First-principles data

1. delafossite CuGaO2 (R-3m), Al substituting for Ga, 25% Al: HSE lattice constant a 2.954 Å, lattice constant c 17.12 Å, mean distance from the doped site to its 6 nearest neighbours 1.928 Å, change in volume per atom -2.374 %
2. CsAuC2 (P4/mmm), (110) surface, 16.7 Å film: HSE ionization potential 5.10 eV
3. VMo3Ge5Si3 (No. 6), Sn(Ge) center (site 1 of 5), 1 in 10: r²SCAN substitution energy 0.73 eV
4. Pt3S2Se2Te2 (C2/m), (110) surface, 11.0 Å film: BEEF-vdW work function 5.46 eV